Formula; Space group; System; Method; Remark; Electron band mass [m0]; experiment
α-PbO2-type titanium dioxide; -; +1.5% biaxial strain in the (100) plane; PBE; doubtful; 1.99; unstrained TiO2 (anatase, I41/amd): electron mass = 1 m_e (single crystal)
orthorhombic ZnSiN2; Pna21; +1.5% uniaxial strain along [100], other dimensions held; r2SCAN+rVV10; -; 0.33; -
lithium thioantimonate; I-43m; -; LDA; -; 0.97; -
pre-perovskite PbTiO3; I4/m; -; r2SCAN; -; 1.07; -
rock-salt barium selenide; Fm-3m; -; PBEsol; -; 0.40; -
cubic perovskite potassium niobate; -; -2.4% uniaxial strain along [111]; rev-vdW-DF2; doubtful: the result may have an error that comes from the set-up or the analysis; 0.38; -
ordered Sc0.5In0.5N; C2/m; -; PBE; doubtful: the differences between the cells may be largely numerical noise or rounding; 0.16; -
hafnia; -; atomically thin sheet; PW91; -; 1.51; -
ordered Hf0.5Ti0.5S3; -; atomically thin sheet; PBE; -; 0.59; -
Ba2TiPbO6; Amm2; +3% biaxial strain in the (001) plane; LDA+U; -; 0.38; -
ordered Ta0.25Nb0.75N; C2; +1.5% shear strain between [100] and [001]; PBEsol; doubtful: the k-points may have missed a band edge, or a crossing of bands; 0.49; -
ordered Ti0.5Zr0.5O2; R-3m; -; PBEsol; -; 1.60; -